Formula, System, Theory, Remark, Energy relative to the bulk rock salt (Fm-3m) phase and free H2O at 0 K [meV per cation]
8-cation-layer free-standing (100) slab of NaCl-type MgO (Fm-3m), "2×2 cell, with 2 H2O taken up on each face per 35 Å² cell", r2SCAN+rVV10, not checked against measurements, 73.3